Simulation summary

DFT-r2SCAN predicts that the Au2 Hf1 In1 (111) surface [Fm-3m, no. 225] (terminated by half a layer of In, with Au beneath) has a work function Φ of 4.66 eV.